First-principles data

the reaction SiI2CH3* → CH3* + SiI2* on Si-terminated tetragonal WSi2(112) by RPBE//rev-vdW-DF2 (remark: not checked against measurements; a pose with a barely broken bond is lower) → reaction energy at infinite separation of the adsorbed species -0.19 eV
gas-phase ion-pair formation e⁻ + Se(OH)(OiPr) → Se(OiPr)⁺ + OH⁻ + e⁻ by ωB97M-V//ωB97X-D3(BJ) (remark: not checked against measurements) → reaction threshold energy from thermochemistry at 0 K 9.51 eV